BaAl4O7 [C2/c], Zn substituting for Al (site 2 of 2), 1 in 8
functional: r²SCAN
net spin magnetization integrated over the cell: 1 μB
highest spin moment of any atom: 0.215 μB

Ag2Bi2O2SSe [P4mm, no. 99], phosphorus on the selenium site (PSe), 1 out of 4
functional: BEEF-vdW
remark: doubtful: the moment doesn't fit the electron count, so bands are partly filled on this k-mesh
net spin magnetization integrated over the cell: 0.629 μB
highest spin moment of any atom: 0.132 μB

LiBeN [P21/c, no. 14], germanium on the nitrogen site (GeN), 1 out of 16
functional: r²SCAN
net spin magnetization integrated over the cell: 1 μB
highest spin moment of any atom: 0.178 μB

LiLa2FeO6 [R-3, no. 148], phosphorus on the lithium site (PLi), 1 out of 4
functional: mBEEF
remark: not the ground state
net spin magnetization integrated over the cell: 14 μB
highest spin moment of any atom: 3.244 μB

K2TlSbCl6 [R3, no. 146], neutral missing potassium atom (VK) (site 1 of 2), 30-atom host supercell
functional: PBEsol+D3(BJ)
remark: doubtful: the moment doesn't fit the electron count, so bands are partly filled on this k-mesh
net spin magnetization integrated over the cell: 0.556 μB
highest spin moment of any atom: 0.102 μB

Li2O [Fm-3m], Ir substituting for Li, 1 in 32
functional: PBEsol
net spin magnetization integrated over the cell: 2 μB
highest spin moment of any atom: 1.089 μB

ordered Sn0.25Ge0.75Se0.875Te0.125 [Cm, no. 8], aluminum on the germanium site (AlGe) (site 1 of 5), 1 out of 12
functional: r2SCAN+rVV10
net spin magnetization integrated over the cell: 1 μB
highest spin moment of any atom: 0.210 μB

K3CrO8 [I-42m], neutral Li interstitial, 24-atom cell
functional: SCAN
net spin magnetization integrated over the cell: 3 μB
highest spin moment of any atom: 2.006 μB

Ba3SSe2 [C2/c, no. 15], neutral missing barium atom (VBa) (site 2 of 2), 36-atom host supercell
functional: r²SCAN
remark: doubtful: the moment doesn't fit the electron count, so bands are partly filled on this k-mesh
net spin magnetization integrated over the cell: 1.843 μB
highest spin moment of any atom: 0.284 μB

In2Ga4P5As [P3m1, no. 156], cadmium on the gallium site (CdGa) (site 2 of 4), 1 out of 16
functional: HSE06
remark: doubtful
net spin magnetization integrated over the cell: 0.000 μB
highest spin moment of any atom: 0.000 μB

Mn2HfSnO6 [R3, no. 146], indium on the manganese site (InMn) (6-fold site), 1 out of 8
functional: LDA+U
remark: doubtful: the moment doesn't fit the electron count, so bands are partly filled on this k-mesh
net spin magnetization integrated over the cell: 4.592 μB
highest spin moment of any atom: 4.542 μB

ordered In0.25Al0.75P0.75As0.25 [R3m, no. 160], neutral missing indium atom (VIn), 32-atom host supercell
functional: PBEsol
remark: doubtful: the moment doesn't fit the electron count, so bands are partly filled on this k-mesh
net spin magnetization integrated over the cell: 0.631 μB
highest spin moment of any atom: 0.265 μB

AuSbS2 [P-1, no. 2], neutral missing antimony atom (VSb), 32-atom host supercell
functional: r2SCAN+D3(BJ)-ATM
net spin magnetization integrated over the cell: 1 μB
highest spin moment of any atom: 0.227 μB

TaO2 [I41/a], V substituting for Ta, 1 in 8
functional: vdW-DF-cx
remark: doubtful: the moment doesn't fit the electron count, so bands are partly filled on this k-mesh
net spin magnetization integrated over the cell: 3.006 μB
highest spin moment of any atom: 2.303 μB

β-Sr2SiO4 [P21/c, no. 14], magnesium on the silicon site (MgSi), 1 out of 4
functional: r2SCAN+D3(BJ)-ATM
net spin magnetization integrated over the cell: 2 μB
highest spin moment of any atom: 0.608 μB

Mn2CoAl [F-43m, no. 216], lithium on the cobalt site (LiCo), 1 out of 8
functional: r2SCAN+rVV10
net spin magnetization integrated over the cell: 66 μB
highest spin moment of any atom: 3.752 μB